DFT results

HSE gives the (11-20) surface of Ru3Pt2Ni in P3m1 (6.8 Å film) an electronic density of states near the Fermi level (within about 0.2 eV) of 0.780 states/eV per atom. LDA gives D022 TaNi$_{3}$(100) surface (3.6 Å thick layer) (remark: doubtful: it includes the strain energy of another functional's geometry) a specific surface energy of 3.13 J m⁻². HSE gives the (110) surface of BeCdSe2 in I-42d (8.0 Å film) a specific surface energy of 0.38 J m⁻². PET-OMat-S+D3(BJ) (machine-learned potential) gives monoclinic Al$_{3}$Ga$_{2}$N$_{3}$As$_{2}$ in C2, no. 5 a volume per atom of 14.8 Å³ per atom. PET-OMat-S (machine-learned potential) gives tetragonal Sr$_{2}$CaBN$_{3}$(110) surface in P4/mmm, no. 123 (7.8 Å thick layer) a specific surface energy of 0.46 J m⁻². r²SCAN gives a neutral $\mathrm{B_{i}}$ center in orthorhombic barium silicide (BaSi$_{6}$) in Cmcm, no. 63 (supercell size: 28 atoms) an electronic density of states near the Fermi level (within about 0.4 eV) of 0.303 states/eV per atom. r²SCAN+SOC gives a neutral $\mathrm{N_{i}}$ center in orthorhombic Mg$_{2}$Ir$_{3}$Zn$_{3}$ intermetallic in Amm2, no. 38 (supercell size: 24 atoms) an electronic density of states near the Fermi level (within about 0.4 eV) of 0.471 states/eV per atom. GGA-PBEsol gives monoclinic hafnium zirconium sulfide (HfZrS$_{3}$) in C2/m, no. 12 a volume per atom of 19.3 Å³ per atom. HSE gives rhombohedral rubidium chromium selenide (RbCrSe$_{2}$) in R3m, no. 160 a maximum site-projected spin moment of 3.211 μ_B. EAM (force field) predicts that Ti2PtAgAl2 in P-6m2 has an elastic stiffness constant C$_{44}$ of 12.86 GPa, a ν$_{VRH}$ of 0.381, an aggregate compressional wave velocity V$_{P}$ of 4.230 km/s, a S-wave velocity of the polycrystalline material of 1.857 km/s and a θ$_{D}$ from the mean sound velocity of 242.2 K. r²SCAN predicts that tetragonal magnesium tantalum nitride (MgTaN$_{2}$) in I4$_{1}$/amd, no. 141 has a ΔH$_{f}$ of -1.29 eV/atom. HSE gives a (100)-oriented surface of tetragonal cadmium tin zinc telluride (CdSnZn$_{2}$Te$_{4}$) in I-4, no. 82 (9.8 Å thick layer) an average nearest-neighbor distance of 2.666 angstrom, a separation of the film's two opposite outermost atomic planes of 9.400 angstrom and a minimum interatomic distance of 2.515 angstrom.